Computed values

At the PBEsol on HSE06 geometries level, Mn on Ga's site next to Si on Ga's site in wurtzite GaN (P63mc) (charge +1, spin 2, about Cs symmetry, nucleus: Ga with 4 N at 1.94 to 1.95 Å, 3.2 Å from the atom with the most spin, mean of 2 alike) shows a net spin on the atom (in its Voronoi cell) of 0.014 electrons.
According to DFT-r2SCAN, ruthenium monosilicide (RuSi) (#221) (under uniaxial strain perpendicular to (100), in-plane lattice parameters fixed) (remark: run without spin, though a magnetic state lies lower at the highest stress; past the first instability in r2SCAN) has a distance between the Ru-Ru neighbours that the load stretches most (at 12% tensile strain) of 3.263 Å, a distance between the Ru-Ru neighbours that the load stretches most (at 15% tensile strain) of 3.350 Å, a distance between the Ru-Ru neighbours that the load stretches most (at 18% tensile strain) of 3.438 Å, a distance between the Ru-Ru neighbours that the load stretches most (at 21% tensile strain) of 3.525 Å, a distance between the Ru-Ru neighbours that the load stretches most (at 24% tensile strain) of 3.612 Å and a distance between the Ru-Ru neighbours that the load stretches most (at 27% tensile strain) of 3.700 Å.
According to DFT-r2SCAN, Si on La's site next to a vacancy of O in hexagonal La2O3 (P-3m1) (charge +2, at a 6-fold site of O, C1 but nearly Cs symmetry, local vibrational mode: the 2nd highest of 4, mainly a stretch of O-Si) (remark: its lab check passed, but had no case like this) has an isotope shift of the harmonic wavenumber (³⁰Si in place of ²⁸Si at the defect's Si) of -13.4 cm-1 and an isotope shift of the harmonic wavenumber (¹⁸O in place of ¹⁶O at an O 1.65 Å from the defect's Si) of -13.5 cm-1.
According to PBEsol ΔSCF on r2SCAN+rVV10 geometries, an In atom (in C2H6In; bonded to 2 C, and to O of the surface) of reacted InMe3 (split into C2H6In (on O) and C2H6 (with CH3 from the slab, with no bond to the surface)) on α-cristobalite SiO2(101) with 4.9 OCH3 per nm² (coverage 0.61 per nm²) (remark: its lab check passed, but had no case like this; its calibration, in a metal, may not carry over; other products may be lower) has a core-level In 3d5/2 binding energy (from the vacuum level of the adsorbate-free surface, calibrated to one measured line) of 449.52 eV.
At the HSE06 on r2SCAN geometries level, a Ga atom (bonded to 4 O; 3.44 Å from the defect) at an O vacancy (charge +2; the missing O was bonded to 2 In and 1 Zn; nearest metals Zn at 2.4 Å, Zn at 2.6 Å, In at 2.7 Å, In at 3.0 Å and In at 3.1 Å) in amorphous In-Ga-Zn oxide (In:Ga:Zn = 2:1:3) (remark: such values missed their lab check; a learned potential made the glass) shows a quadrupole coupling C_Q of ⁷¹Ga of 21.3 MHz.
At the PBEsol on HSE06 geometries level, yttrium at the hafnium position in hafnia (HfO2) (#29) (charge 0, spin 1/2, about C1 symmetry, nucleus: Hf with 7 O at 2.09 to 2.21 Å, 2.13 Å from the atom with the most spin) (remark: a lower, rearranged state exists; the defect's images may have set the spin's place; the electron may be partly the host's own) shows a net spin on the atom (in its Voronoi cell) of -0.006 electrons.
According to DFT-r2SCAN, strontium at the zirconium position in monoclinic zirconium dioxide (net spin moment: 1 μB for charge +1, 0 μB for charge 0) (remark: the same atoms are lower as another defect; such energies were too low in their lab check) has a vertical emission energy if radiative (electron capture at charge +1) of 2.82 eV.
At the DFT-r2SCAN level, the Σ43 (335)[1-10] symmetric tilt grain boundary in fcc Cu (uniaxial tension normal to the boundary at 0 K, in-plane lattice fixed, 44-site bicrystal, narrowest width 2.5 Å, boundary spacing 12 Å, 450 eV plane-wave cutoff, strain relative to the clean bicrystal's length) (remark: the cell's two boundaries interact) shows a distance between the Cu-Cu neighbours that the load stretches most (at 0% strain) of 2.55 Å and a radius of the largest void, to the nearest nucleus (at 0% strain) of 1.9 Å.
According to RPBE//r2SCAN+rVV10, the etch step HF(g) → F (on 1 W) + H (on 1 O) (HF splitting its H-F bond, starting over W and O) on uncovered monoclinic WO3 (001) (A = 1.08 nm² per surface cell) (remark: not checked against measurements; the product is barely a minimum) has a reverse barrier of -0.03 eV.
According to r2SCAN+rVV10, SiMe3(NMe2) adsorbed on β-Si3N4(0001) with 6.0 Cl and 6.0 NH per nm² (molecular adsorption, coverage 0.67 nm⁻²) has a shortest nonbonded distance from adsorbate N to surface Cl of 3.10 Å.
At the rev-vdW-DF2 level, the reaction RhCl(PF3)2* + B* → Rh(PF3)2* + BCl* on Rh(111) precovered with 23.5 B per nm² (lateral cell area: 1.57 nm²) (remark: this method missed its lab check on clean surfaces' barriers; the layer has a lower arrangement that the search missed; the barrier may be far too high, as the path may not begin at the reactant's lowest pose; the surface itself rearranges; the layer rearranges into a higher form than its reference, and a lower one may exist; the search may have missed a lower arrangement of the layer; the clean surface's value is doubtful; the clean surface's cell may differ in width) shows an energy of the transition state less that on the clean surface, both relative to the gas of -0.13 eV.
According to DD-r2SCAN, calcium at the gallium position in monoclinic gallium(III) oxide (Ga site with 6 O ligands, mean bond length 2.00 Å, net spin moment 2 μB when the charge is +1 and 1 μB when it is 0, metastable geometry at charge 0) (remark: the carrier changes its orbital on the way; from an extrapolated curve; such barriers missed their lab check, and real ones can be far lower) has a classical capture barrier from the configuration-coordinate curves (electron capture at charge +1) of 1.41 eV.
At the HSE06 on r2SCAN geometries level, a Ga atom (with a share of the trapped electrons; neighbours O at 1.84, 1.84 and 1.89 Å; nearest metal In at 2.74 Å; 1.67 Å from the defect) at an O vacancy with one H 3.6 Å away (charge -1; as H on metal; the missing O was bonded to 3 In; the metals nearest to the vacant site are Ga at 1.7 Å, In at 1.7 Å, In at 2.3 Å, In at 3.1 Å and In at 3.1 Å) in amorphous In-Ga-Zn oxide (In:Ga:Zn = 3:1:1) (remark: such values missed their lab check; a learned potential made the glass; it may ionize in a larger cell; metals trap two of the electrons, and in HSE06 such forms are almost never as stable as charge +1) shows a quadrupole coupling C_Q of ⁷¹Ga of 10.5 MHz and a field-gradient asymmetry η of 0.55.
At the r2SCAN+rVV10 level, a vacuum-separated Hf0.5Zr0.5O2 (101) slab containing 6 cation planes and constructed from the tetragonal structure (space group P42/nmc) (hkl for a, b, c = 3.6, 3.6, 5.2 Å, Hf and Zr on alternating planes, no adsorbates, 1 Be_Hf and 1 V_O in each 45 Å² surface cell, dopants in cation layer 1) (remark: this method missed its lab check; the doped film is only metastable; the doped film is only metastable with the dopants in the middle; includes a rearrangement of a face with the dopants in the middle) shows a segregation energy from the film's middle (negative if favorable) of -1.528 eV per Be.
At the r2SCAN + Boltzmann transport level, fluorite PtAl2(110) with a flat, clean surface (148 Å² surface cell) (remark: this method missed its lab check on pure metals) shows a diffuseness 1 - p of electron scattering (share of drift momentum lost, 0 if specular) of 0.364, an added resistivity times thickness per surface of a thick film (averaged over current directions) of 5.30 μΩ cm nm, an added resistivity times thickness per surface of a thick film (current along [1-10]) of 4.21 μΩ cm nm, an added resistivity times thickness per surface of a thick film (current along [001]) of 6.38 μΩ cm nm, a diffuseness 1 - p of electron scattering (share of drift momentum lost, 0 if specular) (before relaxation) of 0.285 and an added resistivity times thickness per surface of a thick film (if it were fully diffuse) of 14.54 μΩ cm nm.
According to r2SCAN+rVV10, Ru(EtCp)2 adsorbed on bare Pd(111) (coverage 0.95 per nm², intact) (remark: partly dissociated, with a bond stretched by over 18%) has a shortest bond from adsorbate Ru to surface Pd of 2.50 Å, a shortest bond from adsorbate C to surface Pd of 2.07 Å, a largest change in Ru-C bond length on adsorption of 1.742 Å, a largest change in C-C bond length on adsorption of 0.049 Å and a largest change in C-H bond length on adsorption of 0.027 Å.
According to harmonic transition-state theory on optB88-vdW//rev-vdW-DF2, HBr(ad) → Br(ad) + H(ad) on the Si-terminated tetragonal WSi2(112) slab pre-dosed with 6.4 Br per nm² (lateral cell area: 1.24 nm²) (remark: the same calculation in rev-vdW-DF2 missed its lab check on clean surfaces' barriers; the layer has a lower arrangement that the search missed; the surface itself rearranges) has a log10 of the reaction probability per collision from the gas (300 °C, if the layer doesn't block it) of -3.3.
According to DFT-HSE06, C on O's site next to Ga on Al's site in alpha-Al2O3 (R-3c) (charge -1, spin 1/2, about C1 symmetry, nucleus: C with 1 Ga at 1.86 Å and 3 Al at 1.89 to 1.98 Å, part of the defect and with the most spin) has an isotropic ¹³C hyperfine coupling a of 38.6 MHz, an axial ¹³C hyperfine coupling b (A∥ = a + 2b) of 65.7 MHz, a net spin on the atom (in its Voronoi cell) of 0.734 electrons, a net s spin on the atom (in its PAW sphere) of 0.018 electrons and a net p spin on the atom (in its PAW sphere) of 0.367 electrons.
At the DD-PBE0 level, an O vacancy holding one H in amorphous In-Ge oxide (In:Ge = 5:1) (avg. over sites) (remark: a learned potential made the glass; not checked against measurements; some of its traps are shallow in r2SCAN, and may ionise in a larger cell) shows a transition level below conduction band (+1/-1) of -0.55 eV and a transition level below conduction band (+1/-1, after any downhill hop at each charge) of -0.77 eV.
According to PBEsol on HSE06 geometries, nitrogen at the oxygen position in bixbyite indium(III) oxide (#206) (charge +2, spin 1/2, about C1 symmetry, nucleus: In with 5 O at 2.09 to 2.19 Å, 3.45 Å from the atom with the most spin) has a quadrupole coupling eQVzz/h of ¹¹⁵In of 276 MHz and a net spin on the atom (in its Voronoi cell) of 0.001 electrons.
According to ωB97M-V/SMD//B3LYP-D4, the second transition state in the aqueous oxidation of the Ge-Si bond of GeH(SiH3)(OH)-SiH3 (a cluster model of SiGe) by H2O2 with F⁻ (3 further explicit waters, etchant at 1 mol/L, its parts already together, multistep oxidation; at this point: 2 H transfers) has a Ge-Si Wiberg bond order (bond to the leaving group) of 0.89, an intrinsic atomic orbital charge on the central Ge of 0.39 e and an intrinsic atomic orbital charge on the leaving Si of 0.60 e.
According to r2SCAN+rVV10, a single Ge adatom on the uncovered wurtzite ZnO(10-10) surface (remark: a lower site may have been missed; the adatom is metastable, as it's lower once it enters or rearranges the surface) has a distance to the nearest O atom (at its lowest site) of 1.90 Å, a height above the clean surface's outermost atom (at its lowest site) of 1.48 Å, a Bader charge (at its lowest site) of 0.73 e and a magnitude of its Hirshfeld spin moment (at its lowest site) of 0.00 μB.
At the DD-r2SCAN level, boron at the silicon position neighboring a nitrogen-on-oxygen antisite in sinoite (disilicon dinitride oxide) (ground-state structure at each charge state q) (remark: the supercell may bias an open shell's anisotropy; not checked against measurements) shows a slope of the formation energy with tensile biaxial strain in the (001) plane (charge -1, Fermi level at the valence band top) of 31 meV/% and a slope of the formation energy with tensile strain under uniaxial stress along [100] (charge -1, Fermi level at the valence band top) of -12 meV/%.
At the harmonic transition-state theory on optB88-vdW//rev-vdW-DF2 level, the reaction MoCp(CO)2(NO)* → Mo(cyclo[CCHCHCHCH])(CO)2(NO)* + H* on Mo(321) precovered with 10.8 H per nm² (lateral cell area: 1.67 nm²) (remark: the same calculation in rev-vdW-DF2 missed its lab check on clean surfaces' barriers; may be too fast, as any rise to the separated fragments isn't counted) shows a log10 of the reaction probability per collision from the gas (300 °C, if the layer doesn't block it) of 0.0.
At the CCSD(T)//ωB97X-D3(BJ) level, the gas-phase dissociative ionization e⁻ + Ru(CO)(PMe3) → Ru(CO) + PMe3⁺ + 2 e⁻ (remark: not checked against measurements; some of this molecule's thresholds have a large triples correction; a ground state's spin is unsure) shows a thermochemical threshold energy at 0 K of 9.91 eV.
According to detailed balance with unit sticking on r2SCAN+rVV10//rev-vdW-DF2, CH3CH2CH2CH3 on Co/Si-terminated CoSi2(110) (remark: the same calculation in rev-vdW-DF2 missed its lab check on binding energies) has a log10 of the desorption rate constant in s⁻¹ (200 °C) of 10.6, a log10 of the desorption rate constant in s⁻¹ (300 °C) of 11.4 and a log10 of the desorption rate constant in s⁻¹ (400 °C) of 12.0.
At the r2SCAN+rVV10 on r2SCAN geometries level, an extra Ir atom in amorphous SiBCN with 8% H (charge 0, mean over cells) (remark: not checked against measurements; the glass is a bond-switching model; the guest binds to a flaw of the glass in some cells; charge or spin leaves the guest in some cells; an electronic state is unsure; may be too low, as a lower state was found; a lower path may be missing) shows a barrier to migrate 10 Å from its lowest site of 4.86 eV.
According to PBEsol on r2SCAN geometries, an excess Ni atom in non-crystalline Zr2Al2O7 (charge state +1, E_F at midgap, averaged over the lowest-energy site of each cell) (remark: not checked against measurements; a learned potential made the glass) has a solution energy (against bulk Ni) of 1.36 eV and a solution energy (against a free Ni atom) of -4.10 eV.
At the ωB97M-V/SMD//B3LYP-D4 level, the aqueous cleavage of the Si-C bond of Si(CH3)(OH)2-CH3 (a cluster model of a low-k organosilicate) by acid hydrolysis with H3O⁺ (3 further explicit waters, etchant at 1 mol/L, dissociative path) (remark: this method missed its lab check; no saddle was found, so a constrained structure stands in for it; probably too high, as the hydronium must stay beside the bond) shows an electronic energy of the second transition state relative to the separated reactants (Si-O forms) of 72.9 kJ/mol.
At the HSE06 ΔSCF on r2SCAN geometries level, Mg on B's site next to Mg on B's site in h-BN (P63/mmc) (at the measured lattice, charge -2, atom: Mg with 4 N at 1.92 to 2.15 Å, part of the defect) (remark: such values missed their lab check, which had only other elements; the frozen core may make Mg's shifts 10 to 20% too large) shows a core-level Mg 2p binding-energy shift (relative to Mg on B's site at charge -1) of 0.22 eV.
According to r2SCAN ΔSCF, fluorine at the oxygen position neighboring a silicon vacancy in zircon-type hafnium orthosilicate (charge -3, atom: F with 2 Hf at 2.02 to 2.21 Å and 2 O at 2.38 to 2.58 Å, part of the defect) (remark: such values missed their lab check, which had only other elements) has a core-level F 1s binding-energy shift (relative to F on O's site at charge +1) of -4.45 eV, an initial-state part of the F 1s shift (relative to F on O's site at charge +1) of -4.06 eV and a final-state (screening) part of the F 1s shift (relative to F on O's site at charge +1) of -0.39 eV.
According to binary-encounter-Bethe (BEB) theory on G0W0 levels//ωB97X-D3(BJ), gaseous BFCl (name: chlorofluoroboron) (remark: not checked against measurements) has a total electron-impact ionization cross section at 10 eV of 0.0227 Å², a total electron-impact ionization cross section at 12 eV of 0.164 Å², a total electron-impact ionization cross section at 15 eV of 0.626 Å², a total electron-impact ionization cross section at 20 eV of 1.79 Å², a total electron-impact ionization cross section at 30 eV of 3.73 Å² and a total electron-impact ionization cross section at 50 eV of 5.47 Å².